Simulation summary

trigonal gold lead tin sulfide (Au$_{2}$PbSnS$_{5}$) [No. 156] / vdW-DF-cx / DOS within ~0.2 eV of E$_{F}$ 0.533 states/eV per atom
hexagonal NiCu intermetallic [No. 187] / DFT (PBE) (remark: doubtful) / DOS within ~0.2 eV of E$_{F}$ 0.824 states/eV per atom
orthorhombic Ti$_{2}$IrCo$_{2}$Al intermetallic [No. 38], ε$_{biax}$ = +1.5% in the (100) plane, all other strains zero / vdW-DF-cx / DOS within ~0.2 eV of E$_{F}$ 0.769 states/eV per atom / total energy per atom referenced to zero strain 7.336 meV/atom / mean in-plane stress σ$_{∥}$ (positive = tensile) 5.770 GPa
tetragonal Mn$_{2}$GaAlPb$_{2}$ intermetallic [No. 99] / DFT (PBEsol) / DOS within ~0.2 eV of E$_{F}$ 0.493 states/eV per atom / spin polarization near the Fermi level 26.75 % / maximum local spin moment 2.453 μB
ordered ReS₀.₅Se₁.₅, sheet / DFT-LDA / DOS within ~0.2 eV of E$_{F}$ 0.270 states/eV per atom
tetragonal FeCoPt intermetallic [No. 107] / DFT (PBE) (remark: doubtful) / DOS within ~0.2 eV of E$_{F}$ 1.000 states/eV per atom
monoclinic ruthenium nickel silicide (RuNi$_{3}$Si$_{4}$) [No. 6] / DFT (PBEsol) / DOS within ~0.2 eV of E$_{F}$ 0.217 states/eV per atom
hexagonal S$_{4}$SbTa [No. 187] / r2SCAN+rVV10 / DOS within ~0.2 eV of E$_{F}$ 0.602 states/eV per atom
tetragonal BCr [No. 141], -1.5% uniaxial deformation along [100] / WC / DOS within ~0.2 eV of E$_{F}$ 0.511 states/eV per atom
tetragonal ordered Hf$_{0.5}$Zr$_{0.5}$N [No. 123], ε = -1.5% along [110], all other strain components zero / BLYP / DOS within ~0.2 eV of E$_{F}$ 0.329 states/eV per atom / avg. Fermi velocity v$_{F}$ 9.631 10⁵ m/s / total energy per atom referenced to zero strain 4.418 meV/atom / uniaxial normal stress (compression negative) -7.787 GPa
tetragonal lanthanum bismuth titanium oxide (LaBiTi$_{2}$O$_{6}$) [No. 123] / DFT (PBE) / DOS within ~0.2 eV of E$_{F}$ 0.628 states/eV per atom / spin polarization near the Fermi level 5.37 % / maximum local spin moment 0.156 μB
HoAs [Fm-3m] / DFT (PBE) (remark: not the ground state) / DOS within ~0.2 eV of E$_{F}$ 8.487 states/eV per atom / avg. Fermi velocity v$_{F}$ 0.304 10⁵ m/s / spin polarization near the Fermi level -97.41 % / maximum local spin moment 3.736 μB